DFT results

- SrRhGa (P4/nmm), (001) biaxial strain, ε = +1.5%: GGA-PBEsol density of states within about 0.2 eV of the Fermi level 0.285 states/eV per atom, energy relative to the unstrained cell 3.972 meV/atom, mean in-plane stress, positive in tension 1.860 GPa
- Nb₄TaC₂N₃ (P6̄m2): r²SCAN density of states within about 0.2 eV of the Fermi level 0.419 states/eV per atom
- beta-ZrSi (Cmcm): r2SCAN+SOC density of states within about 0.2 eV of the Fermi level 0.268 states/eV per atom
- Sn₂CuIn (P4/mmm), in the unit cell of Ag₂CuIn: HSE03 density of states within about 0.2 eV of the Fermi level 0.359 states/eV per atom
- Pd2Cu2Sn (I4mm): LDA density of states within about 0.2 eV of the Fermi level 0.381 states/eV per atom
- ordered Hf₀.₅Zr₀.₅Se₁.₅Te₀.₅ (P3m1): LDA density of states within about 0.2 eV of the Fermi level 0.218 states/eV per atom
- Ta₅Ni₂ (I4/mmm): r²SCAN density of states within about 0.2 eV of the Fermi level 0.893 states/eV per atom
- Zr3NbN4 (Pm-3m): GGA-PBEsol density of states within about 0.2 eV of the Fermi level 0.398 states/eV per atom, shear modulus (Hill average) 159.5 GPa, Young's modulus (Hill average) 402.9 GPa, elastic constant C11 642.4 GPa, elastic constant C12 104.2 GPa, elastic constant C44 110.8 GPa
- Ti2TaNbC4 (P4mm): HSE06 density of states within about 0.2 eV of the Fermi level 0.201 states/eV per atom
- TiTaW4 (Cmmm): LDA (VWN) density of states within about 0.2 eV of the Fermi level 0.656 states/eV per atom
- TiNi₄Ga (Cmmm): BEEF-vdW density of states within about 0.2 eV of the Fermi level 0.887 states/eV per atom
- CrCo₃ (Pm3̄m): WC density of states within about 0.2 eV of the Fermi level 1.457 states/eV per atom, mean Fermi velocity 2.056 10⁵ m/s
- FeGa (Pm3̄m): rSCAN density of states within about 0.2 eV of the Fermi level 1.008 states/eV per atom, mean Fermi velocity 3.592 10⁵ m/s, spin polarisation near the Fermi level -72.12 %, largest spin moment on one atom 2.391 μB
- Hf₂Nb₂Cu (I4/mmm): OFR2 density of states within about 0.2 eV of the Fermi level 0.949 states/eV per atom
- YNbSi (P4/nmm): rev-vdW-DF2 density of states within about 0.2 eV of the Fermi level 1.042 states/eV per atom
- CSi₃ (P6̄m2): LDA density of states within about 0.2 eV of the Fermi level 0.237 states/eV per atom
- Ta₂VCN₂ (Pm): MS-PBEl density of states within about 0.2 eV of the Fermi level 0.273 states/eV per atom
- VSn2S2Se4 (P3m1): GGA-PBEsol density of states within about 0.2 eV of the Fermi level 0.483 states/eV per atom, spin polarisation near the Fermi level 70.73 %, largest spin moment on one atom 1.845 μB
- Hf₃C₂N (P3̄m1), sheared by +3.6% between the [0001] and [11̄00] axes: MS-B86bl density of states within about 0.2 eV of the Fermi level 0.153 states/eV per atom, energy relative to the unstrained cell 9.863 meV/atom, shear stress 7.371 GPa
- AgCu₃Pt₂ (P3m1): r2SCAN-L density of states within about 0.2 eV of the Fermi level 0.373 states/eV per atom
- Co₂ZnSn (Fm3̄m), (110) biaxial strain, ε = +1.6%: optB88-vdW density of states within about 0.2 eV of the Fermi level 0.676 states/eV per atom, mean Fermi velocity 3.053 10⁵ m/s, spin polarisation near the Fermi level 33.96 %, largest spin moment on one atom 0.245 μB
- SrMgPd₆ (P4/mmm): SCAN density of states within about 0.2 eV of the Fermi level 0.852 states/eV per atom
- HfZrHgIn (I4/mmm), 15 GPa: r²SCAN density of states within about 0.2 eV of the Fermi level 0.643 states/eV per atom
- RuO2 (P42/mnm): mBEEF density of states within about 0.2 eV of the Fermi level 0.488 states/eV per atom
- TiMoSi2 (Pmm2): WC density of states within about 0.2 eV of the Fermi level 0.457 states/eV per atom, mean Fermi velocity 5.230 10⁵ m/s
- Ta₂CrFe (Fm3̄m), (001) biaxial strain, ε = +3%: r²SCAN density of states within about 0.2 eV of the Fermi level 0.292 states/eV per atom, mean Fermi velocity 3.774 10⁵ m/s, energy relative to the unstrained cell 40.63 meV/atom, mean in-plane stress, positive in tension 14.38 GPa
- Sc₂AuZnSi₂ (P6̄m2): r²SCAN density of states within about 0.2 eV of the Fermi level 0.560 states/eV per atom, shear modulus (Hill average) 53.64 GPa, Young's modulus (Hill average) 136.9 GPa, elastic constant C11 222.9 GPa, elastic constant C12 94.38 GPa, elastic constant C13 74.72 GPa
- infinite-layer SrCuO₂ (P4/mmm): GGA-PBEsol density of states within about 0.2 eV of the Fermi level 0.176 states/eV per atom, mean Fermi velocity 6.816 10⁵ m/s
- PdNiO2 (R-3m), +1% biaxial strain in the (0001) plane: WC density of states within about 0.2 eV of the Fermi level 0.613 states/eV per atom, mean Fermi velocity 3.077 10⁵ m/s, energy relative to the unstrained cell 2.071 meV/atom, mean in-plane stress, positive in tension 3.059 GPa
- HfVSe₂Te₂ (P6̄m2), in the unit cell of HfMoSe₂Te₂: rVV10 density of states within about 0.2 eV of the Fermi level 0.585 states/eV per atom, spin polarisation near the Fermi level 14.81 %, largest spin moment on one atom 1.187 μB
- ZrPt₂In (Pmmm): r2SCAN+SOC density of states within about 0.2 eV of the Fermi level 0.521 states/eV per atom, mean Fermi velocity 4.708 10⁵ m/s
- SrCaAuAl (Amm2): r2SCAN+SOC density of states within about 0.2 eV of the Fermi level 0.764 states/eV per atom, mean Fermi velocity 4.187 10⁵ m/s